Simulation summary

r2SCAN and HSE06 run on Cu(IO3)2 [P21] finished: electronic dielectric constant = 3.91, ε_ionic = 3.99, refractive index n = 1.98, birefringence = 0.197, reflectance R (hν < E_g) = 0.108, α_el = 15.5 Å³ per formula unit [expt.: refractive index 2 (α, single crystal, at 589 nm, greatest principal value)]
r2SCAN run on AgPdBF₆ [P1, no. 1] finished: electronic dielectric constant = 2.93, ε_ionic = 2.56, refractive index n = 1.71, birefringence = 0.246, reflectance R (hν < E_g) = 0.069, α_el = 11.7 Å³ per formula unit